barium gold tin germanide BaAuSnGe2 in I4mm, tetragonal
functional: HSE
formation enthalpy: -0.46 eV/atom

Cd2HgS2Te in Imm2
functional: PET-OMAD-S (machine-learned potential)
formation enthalpy: -0.40 eV/atom

Mg4Cu3AgAl4 in P2/m
functional: SevenNet-0 (machine-learned potential)
formation enthalpy: -0.20 eV/atom

Ag2In3Al3 in R32
functional: PET-OMAD-S (machine-learned potential)
formation enthalpy: 0.13 eV/atom

Mn2GeS4 in I-42m, tetragonal
functional: SevenNet-l3i5 (machine-learned potential)
remark: doubtful: it relaxed to a cell whose proportions differ from the given one's by over 8%
formation enthalpy: -0.49 eV/atom

PbSi7C8 in F-43m, cubic
functional: PBEsol+D3(BJ)
remark: doubtful: it includes the strain energy of another functional's geometry
formation enthalpy: 0.04 eV/atom

intermetallic Rh5Sn3 in Cmmm, orthorhombic
functional: HSE
formation enthalpy: -0.60 eV/atom

Bi4O4TeS in Cmmm
functional: GGA-PBEsol
formation enthalpy: -0.97 eV/atom

Sc2HfGa5 in I4mm
functional: PET-OMat-S (machine-learned potential)
formation enthalpy: -0.50 eV/atom

Ta4Zr4Si3Ge in Amm2, orthorhombic
functional: GGA-PBEsol
remark: doubtful: it relaxed to a cell whose proportions differ from the given one's by over 8%
formation enthalpy: -0.75 eV/atom

LaLuNiCu in Amm2
functional: r²SCAN
formation enthalpy: -0.26 eV/atom

scandium zirconium nitride ScZr2N3 in P-3m1, trigonal
functional: r²SCAN
remark: doubtful: two programs disagree under PBEsol
formation enthalpy: -2.05 eV/atom

intermetallic V2Ir3 in I4/mmm, tetragonal
functional: PET-OMat-S (machine-learned potential)
formation enthalpy: -0.27 eV/atom

sodium rubidium nitride NaRb2N in C2, monoclinic
functional: WC
formation enthalpy: 0.24 eV/atom

K2TeO3 in Cc, monoclinic
functional: GGA-PBEsol
formation enthalpy: -1.50 eV/atom

Al4BNP4 in R3m, rhombohedral
functional: GGA-PBEsol
formation enthalpy: -0.43 eV/atom